According to rev-vdW-DF2, TiBr4 adsorbed on Al-terminated γ-TiAl(110) precovered with 6.6 C2H5 per nm² (surface cell area 1.37 nm²) (remark: the surface itself rearranges; the program warned about an electronic state; may include a further rebuilding of the surface) has a longest Ti-Br bond length in the adsorbate of 2.35 Å.